La2ZnMnO6 (R-3)
functional: r²SCAN+U
mean atoms-in-molecules (AIM) charge on La: 2.16 e
mean atoms-in-molecules (AIM) charge on Zn: 1.39 e
mean atoms-in-molecules (AIM) charge on Mn: 1.98 e
mean atoms-in-molecules (AIM) charge on O: -1.28 e

intermetallic Sc4MgIn3 (Pmma)
functional: r2SCAN
mean atoms-in-molecules (AIM) charge on Sc: 1.20 e
mean atoms-in-molecules (AIM) charge on Mg: 0.50 e
mean atoms-in-molecules (AIM) charge on In: -1.77 e

Pa2GeSbH2 (P-3m1)
functional: r2SCAN
mean atoms-in-molecules (AIM) charge on Pa: 1.75 e
mean atoms-in-molecules (AIM) charge on Ge: -1.32 e
mean atoms-in-molecules (AIM) charge on Sb: -1.05 e
mean atoms-in-molecules (AIM) charge on H: -0.57 e

Zr6MnFe (Amm2)
functional: r2SCAN
mean atoms-in-molecules (AIM) charge on Zr: 0.56 e
mean atoms-in-molecules (AIM) charge on Mn: -1.49 e
mean atoms-in-molecules (AIM) charge on Fe: -1.89 e

CuAg12Au3 (P4/mmm)
functional: r2SCAN
mean atoms-in-molecules (AIM) charge on Cu: 0.13 e
mean atoms-in-molecules (AIM) charge on Ag: 0.08 e
mean atoms-in-molecules (AIM) charge on Au: -0.36 e

intermetallic Zr2CoRh (Pmc21)
functional: r2SCAN
mean atoms-in-molecules (AIM) charge on Zr: 1.47 e
mean atoms-in-molecules (AIM) charge on Co: -1.27 e
mean atoms-in-molecules (AIM) charge on Rh: -1.67 e

intermetallic VMo (Cmmm)
functional: r2SCAN
mean atoms-in-molecules (AIM) charge on V: 0.52 e
mean atoms-in-molecules (AIM) charge on Mo: -0.52 e

RhIrAl2 (P4/mmm)
functional: r2SCAN
mean atoms-in-molecules (AIM) charge on Rh: -2.01 e
mean atoms-in-molecules (AIM) charge on Ir: -2.40 e
mean atoms-in-molecules (AIM) charge on Al: 2.20 e

Co3P4O14 (P21/c)
functional: r²SCAN+U
mean atoms-in-molecules (AIM) charge on Co: 1.73 e
mean atoms-in-molecules (AIM) charge on P: 3.88 e
mean atoms-in-molecules (AIM) charge on O: -1.48 e

intermetallic MnPd3Pt3 (R-3)
functional: r2SCAN
mean atoms-in-molecules (AIM) charge on Mn: 1.06 e
mean atoms-in-molecules (AIM) charge on Pd: -0.06 e
mean atoms-in-molecules (AIM) charge on Pt: -0.30 e

cesium praseodymium neodymium telluride Cs3PrNd2Te6 (C2/m)
functional: r²SCAN+rVV10
mean atoms-in-molecules (AIM) charge on Cs: 0.76 e
mean atoms-in-molecules (AIM) charge on Pr: 1.79 e
mean atoms-in-molecules (AIM) charge on Nd: 1.79 e
mean atoms-in-molecules (AIM) charge on Te: -1.27 e

Ba3In3Sn (C2/m)
functional: r2SCAN
mean atoms-in-molecules (AIM) charge on Ba: 1.16 e
mean atoms-in-molecules (AIM) charge on In: -0.85 e
mean atoms-in-molecules (AIM) charge on Sn: -0.95 e

intermetallic Fe6CoRh (Cmmm)
functional: r2SCAN
mean atoms-in-molecules (AIM) charge on Fe: 0.18 e
mean atoms-in-molecules (AIM) charge on Co: -0.21 e
mean atoms-in-molecules (AIM) charge on Rh: -0.89 e

La4In3Ga (Pmm2)
functional: r2SCAN
mean atoms-in-molecules (AIM) charge on La: 1.32 e
mean atoms-in-molecules (AIM) charge on In: -1.30 e
mean atoms-in-molecules (AIM) charge on Ga: -1.35 e

intermetallic ErRhGa (Pnma)
functional: r2SCAN
mean atoms-in-molecules (AIM) charge on Er: 1.56 e
mean atoms-in-molecules (AIM) charge on Rh: -1.48 e
mean atoms-in-molecules (AIM) charge on Ga: -0.08 e

intermetallic VPd8Cu2 (C2/m)
functional: r2SCAN
mean atoms-in-molecules (AIM) charge on V: 1.32 e
mean atoms-in-molecules (AIM) charge on Pd: -0.23 e
mean atoms-in-molecules (AIM) charge on Cu: 0.26 e

intermetallic CaYGa2Al2 (P-3m1)
functional: r2SCAN
mean atoms-in-molecules (AIM) charge on Ca: 1.40 e
mean atoms-in-molecules (AIM) charge on Y: 1.62 e
mean atoms-in-molecules (AIM) charge on Ga: -2.29 e
mean atoms-in-molecules (AIM) charge on Al: 0.78 e

intermetallic HfNb3 (Cmcm)
functional: r2SCAN
mean atoms-in-molecules (AIM) charge on Hf: 0.67 e
mean atoms-in-molecules (AIM) charge on Nb: -0.22 e

Ir3Zn2Ga (Cmmm)
functional: r2SCAN
mean atoms-in-molecules (AIM) charge on Ir: -0.72 e
mean atoms-in-molecules (AIM) charge on Zn: 0.63 e
mean atoms-in-molecules (AIM) charge on Ga: 0.89 e

intermetallic TiCoPt (Cmcm)
functional: r2SCAN
mean atoms-in-molecules (AIM) charge on Ti: 1.49 e
mean atoms-in-molecules (AIM) charge on Co: -0.21 e
mean atoms-in-molecules (AIM) charge on Pt: -1.28 e

calcium gold zinc germanide Ca2Au4ZnGe3 (P-4m2)
functional: r2SCAN
mean atoms-in-molecules (AIM) charge on Ca: 1.47 e
mean atoms-in-molecules (AIM) charge on Au: -0.91 e
mean atoms-in-molecules (AIM) charge on Zn: 0.40 e
mean atoms-in-molecules (AIM) charge on Ge: 0.10 e

intermetallic ScPtAu2 (P4mm)
functional: r2SCAN
mean atoms-in-molecules (AIM) charge on Sc: 1.72 e
mean atoms-in-molecules (AIM) charge on Pt: -0.85 e
mean atoms-in-molecules (AIM) charge on Au: -0.43 e

thallium radium bismuth oxide TlRa2BiO6 (I4/m)
functional: r2SCAN
mean atoms-in-molecules (AIM) charge on Tl: 1.64 e
mean atoms-in-molecules (AIM) charge on Ra: 1.64 e
mean atoms-in-molecules (AIM) charge on Bi: 2.53 e
mean atoms-in-molecules (AIM) charge on O: -1.24 e

silver rhodium chloride AgRhCl4 (C2/m)
functional: r²SCAN+rVV10
mean atoms-in-molecules (AIM) charge on Ag: 0.61 e
mean atoms-in-molecules (AIM) charge on Rh: 1.01 e
mean atoms-in-molecules (AIM) charge on Cl: -0.40 e